First-principles data

1. Cs2PbS2O8 (R-3m, No. 166): DFT-PBEsol volume per atom 16.5 Å^3/atom
2. Li6ZrSn (Amm2): DFT-PBEsol (remark: without LO-TO splitting) ω_max(Γ) 369 cm⁻¹
3. MgInAlSe2S2 (C2, No. 5): DFT-r2SCAN static dielectric constant 7.9
4. CaO3 (Aea2, No. 41), +1% biaxial strain in the (001) plane: HSE06+BSE electron–hole binding energy of the lowest direct excitonic state 2.367 eV
5. Hf2NbN2 (R-3m, No. 166): DFT-PBEsol electron-phonon resistivity at 300 K 38.3 μΩ cm
6. SnSi5N8 (Pm, No. 6): DFT-PBEsol mean clamped-ion dielectric constant 4.672, directionally averaged long-wavelength refractive index 2.161
7. YLuH4 (P4/mmm, No. 123), 1 + 1 superlattice: DFT-HSE06 volume per atom 11.1 Å^3/atom
8. Cd3Be3S2Se4 (P3m1, No. 156): AM05 electron effective mass 0.17 mₑ
9. Rb2ZrCl2Br4 (C2/m, No. 12): DFT-PBEsol mean clamped-ion dielectric constant 3.497, directionally averaged long-wavelength refractive index 1.870
10. RbAgTe (P63/mmc): SCAN electron effective mass 0.08 mₑ
11. greenockite (CdS), +2% uniaxial strain along [0001]: AM05 (remark: doubtful) static dielectric constant 9.7; vs measured: unstrained CdS (wurtzite, P63mc): static permittivity = 8.7 (298 K, clamped)
12. TaCoAl5 (P4/mmm, No. 123): optB88-vdW density of states within about 0.2 eV of the Fermi energy 0.495 states/eV per atom